Calculated properties

Formula  Symmetry  System  Functional  Remark  Result
Pd6AuIn  C2/m  197Au Mössbauer spectrum  r2SCAN  -  nuclear quadrupole splitting of Au -0.09 mm/s; zz component of the Au electric-field-gradient tensor in its principal axis system -0.86 ×10²¹ V/m²; asymmetry parameter η of the Au EFG tensor 0.03
tetragonal Ca$_4$PtAu  P4/mmm, tetragonal  -  r2SCAN  -  zz component of the Pt electric-field-gradient tensor in its principal axis system 1.02 ×10²¹ V/m²; asymmetry parameter η of the Pt EFG tensor 0.00
Rb2Pt(CN)4  Imma  -  r2SCAN  -  Fröhlich α (holes) 11.5
CaFeCl6  C2/c  -  r²SCAN+U+rVV10  -  ΔE$_{hull}$ 122 meV per atom; density 2.54 g/cm3
rhombohedral LaAlO$_3$  -  N-Sr pair (N$_{\mathrm{O}}$–Sr$_{\mathrm{La}}$)  PBE0  N_O–Sr_La(+6) may not be converged  E$_{bind}$ (positive if bound) for (N$_{\mathrm{O}}$–Sr$_{\mathrm{La}}$)$^{6+}$ from N$_{\mathrm{O}}^{4+}$ + Sr$_{\mathrm{La}}^{2+}$ 1.30 eV
α-TiNBr  -  interstitial H (H$_{\mathrm{i}}$)  r²SCAN+rVV10 with HSE06 band edges  -  (0/+) thermodynamic transition level above the valence band edge 1.59 eV
tetragonal MoFe$_2$ZnN  P4/mmm, tetragonal  -  r²SCAN + spin-orbit coupling  -  m$_L$(N) with spins along the c direction -0.004 μ_B; local orbital moment on Fe for spin quantisation along the a axis 0.059 μ_B
AgSnO5P  C2/c, #15  interstitial O  HSE06  further charges may be stable  (−/0) thermodynamic transition level above the valence band edge 0.69 eV; (−/0) thermodynamic transition level below the conduction band edge 2.51 eV
orthorhombic Pb$_{15}$TiO$_{17}$  Pmm2, orthorhombic  -  r²SCAN+rVV10  -  O a-axis RMS displacement at 298 K 0.093 angstrom; root-mean-square displacement of oxygen atoms along b at 298 K 0.095 angstrom; u$_{rms}$ of O along c at 298 K 0.143 angstrom
uvarovite garnet Ca$_3$Cr$_2$Si$_3$O$_{12}$  -  absolute temperature 300 K  r²SCAN+U  -  lattice thermal conductivity κ$_L$ 9.9 W m-1 K-1; isotopically pure κ$_{ph}$ 10 W m-1 K-1; phonon thermal conductivity κ$_{ph}$ in grains of size 100 nm 5.9 W m-1 K-1; lattice component of thermal diffusivity 3.8 mm²/s; isochoric volumetric heat capacity 2.60 MJ/(m³ K); heat-capacity-weighted phonon–phonon linewidth in per cent of frequency 0.83
monoclinic Cs$_3$Ba$_2$NpS$_6$  C2/m, monoclinic  -  r²SCAN+rVV10 shifted to the HSE06 gap  -  refractive index (589 nm, nearly ⊥ ab plane) 2.22; real part of the refractive index at 589 nm with the electric field 4° off the a axis 2.32
tetragonal YScRhPt  P4mm, tetragonal  -  r2SCAN  -  zz component of the Rh electric-field-gradient tensor in its principal axis system -0.13 ×10²¹ V/m²; asymmetry parameter η of the Rh EFG tensor 0.00; zz component of the Pt electric-field-gradient tensor in its principal axis system -3.40 ×10²¹ V/m²; asymmetry parameter η of the Pt EFG tensor 0.00
BaRuIrSi2  I-4m2  -  r2SCAN  -  modulus of the ruthenium nuclear quadrupole coupling e²Qq/h 52.8 MHz; highest nuclear quadrupole resonance frequency of ruthenium 15.8 MHz; zz component of the Ir electric-field-gradient tensor in its principal axis system 21.8 ×10²¹ V/m²; asymmetry parameter η of the Ir EFG tensor 0.00; modulus of the iridium nuclear quadrupole coupling e²Qq/h 431 MHz; highest nuclear quadrupole resonance frequency of iridium 215 MHz
orthorhombic VIrB$_3$  Cmcm, orthorhombic  Ir-193 Mossbauer data  r2SCAN  -  nuclear quadrupole splitting of Ir -0.76 mm/s; zz component of the Ir electric-field-gradient tensor in its principal axis system -4.74 ×10²¹ V/m²; asymmetry parameter η of the Ir EFG tensor 0.52
monoclinic La$_4$RuIr$_2$  C2/m, monoclinic  -  r2SCAN  -  zz component of the Ir electric-field-gradient tensor in its principal axis system -32.4 ×10²¹ V/m²; asymmetry parameter η of the Ir EFG tensor 0.64
monoclinic Sc$_8$NiAu$_2$  C2/m, monoclinic  Au-197 Mossbauer data  r2SCAN  -  nuclear quadrupole splitting of Au -2.16 mm/s; zz component of the Au electric-field-gradient tensor in its principal axis system -19.6 ×10²¹ V/m²; asymmetry parameter η of the Au EFG tensor 0.49